atomic H adsorbed on Ru(10-15) precovered with 1.2 cymene per nm², 1.69 nm² cell, cymene: p-cymene by rev-vdW-DF2 → smallest bond length between H of the adsorbate and Ru of the surface 1.88 Å